Task: estimate the r2SCAN+rVV10 on rev-vdW-DF2 geometries result for an ordered monolayer of the thiol C12H10S (R-SH → RS* + H*, R = biphenyl-4-yl, H* on a surface anion) on uncoated GaN(101̄0) substrate (packing density 4.06 molecules/nm², 2 per supercell) (remark: not checked against measurements).
Answer: grafting energy per molecule from the vapour onto the ungrafted surface (favourable when negative) -3.59 eV

Q: What does LAK on r2SCAN geometries give for an O atom (bonded to 1 Ga and 3 Zn; 3.27 Å from the defect) at interstitial H (charge -1; as a hydroxyl; nearest metals Zn at 2.4 Å, Ga at 2.6 Å, Zn at 2.6 Å, Ga at 2.6 Å and Zn at 3.0 Å) in amorphous Ga-Zn-O with Ga:Zn = 1:2 (remark: such values missed their lab check; a learned potential made the glass; metals trap two of the electrons, and in HSE06 such forms are almost never as stable as charge +1)?
A: The NQCC C_Q for ¹⁷O is 1.91 MHz.

Q: What does HSE06 on r2SCAN geometries give for an O atom (neighbours Ga at 1.86 Å (which has 4 O), Ga at 1.86 Å (4 O), Ga at 2.08 Å (5 O), Zn at 2.38 Å (4 O); 3.11 Å from the defect) at an O vacancy holding one H (charge -1; as H on metal; the missing O was bonded to 1 In, 1 Ga and 1 Zn; nearest metals Zn at 2.2 Å, Ga at 2.2 Å, In at 2.5 Å, Ga at 2.8 Å and Zn at 3.1 Å) in amorphous In-Ga-Zn oxide (In:Ga:Zn = 1:4:1) (remark: such values missed their lab check; a learned potential made the glass; it may ionize in a larger cell; metals trap two of the electrons, and in HSE06 such forms are almost never as stable as charge +1)?
A: The NQCC C_Q for ¹⁷O is -3.01 MHz and the asymmetry ηQ of the quadrupole coupling tensor is 0.69.

Task: estimate the BEEF-vdW on rev-vdW-DF2 geometries result for an ordered monolayer of the amine C6H7N (R-NH2 → RNH2*, R = phenyl) on bare Pt(111) (5 molecules per nm², 2 per cell) (remark: not checked against measurements; not every molecule is bonded to the surface).
Answer: grafting energy per molecule from the vapour onto the ungrafted surface (favourable when negative) -0.53 eV

Task: estimate the rev-vdW-DF2 result for outward F diffusion at the C49-TiSi₂(021) surface with Si termination (axes a < c < b, the most weakly bound atom of an adsorbed layer of 4.9 F atoms/nm² (4 per cell), with the others left on the surface, from its most stable site up to 2.37 Å deep to that on the surface) (remark: not checked against measurements; the real surface would probably be partly covered by its own adatoms; metastable, as a structure with a displaced host atom lies over 1 eV lower; only for the fall into a nearer minimum, so the whole way out may be far slower; rough, as the saddle is mainly a motion of other atoms; the saddle leads to a state with a displaced host atom).
Answer: ν0(300 °C) 5.1e+12 s⁻¹

Q: What does HSE06 ΔSCF on r2SCAN geometries give for a Ga–Zn defect pair (GaAl–ZnAl) in alpha-aluminum(III) oxide (charge -1, atom: Ga with 6 O at 1.87 to 2.11 Å, part of the defect) (remark: such values missed their lab check, which had only other elements)?
A: The Ga 2p XPS chemical shift vs. Ga on the Al site (q = 0) is -0.51 eV.

Task: estimate the r2SCAN+rVV10 result for a Cl atom (in Cl4W; bonded to W, and to Si of the surface) of reacted WCl5 (split into Cl4W (on Ni and Si) and Cl (on Si)) on bare NiSi(010), in the setting Pnma, whose b is the shortest axis (coverage 0.89 per nm²) (remark: the thin slab distorts; the surface is metastable, as it has a lower form; other products may be lower).
Answer: chlorine–tungsten bond length 2.61 Å, adsorbate–surface Cl–Si bond length 2.23 Å and z − z(top heavy atom of the adsorbate-free surface) 2.1 Å

Q: What does CCSD(T)//ωB97X-D3(BJ) give for the gas-phase dissociative electron attachment e⁻ + SeCl(NEt2) → Se(NEt2) + Cl⁻ (remark: not checked against measurements)?
A: The minimum energy thermochemically required for the reaction at 0 K is -1.00 eV.

Q: What does LDA give for cation–anion codoped Pca2₁ Hf₀.₅Zr₀.₅O₂ (Y on 6.25% of cation sites, H on 3.12% of anion sites) (cell and ions relaxed to zero stress, single Hf₁₅Zr₁₅Y₂O₆₂H₂ SQS cell) (remark: not checked against measurements)?
A: The bulk modulus (Voigt–Reuss–Hill average) is 225 GPa and the Hill shear modulus, GH is 109 GPa.

Task: estimate the RPBE//r2SCAN+rVV10 result for the reaction SiH3* → SiH2* + H* (further dissociation; following SiH3(NiPr2) → SiH3* + NiPr2*; the grafted Si is bonded to one O of the surface) on bare HfO₂(1̄11) (monoclinic) (A_cell = 1.31 nm²) (remark: not checked against measurements).
Answer: activation energy Ea 1.04 eV and Ea,rev 0.08 eV

Task: estimate the optB88-vdW on rev-vdW-DF2 geometries result for an ordered monolayer of the sulfonic acid C12H26O3S (R-SO3H → RSO3* + H*, R = dodecyl, H* on a surface anion) on bare rutile GeO2(110) (remark: not checked against measurements; sensitive to the slab's thickness; a small difference, which magnifies errors; at one density or more, not every molecule is bonded to the surface).
Answer: ΔE_rxn per additional molecule for a coverage change from 3.74 to 4.20 nm⁻² (exothermic if negative) -1.1 eV

Task: estimate the HSE06 result for Nb on W's site beside C on Se's site in free-standing monolayer 2H-WSe₂ (remark: not checked against measurements).
Answer: E_bind (neutral pair from neutral constituents, positive = bound) 0.00 eV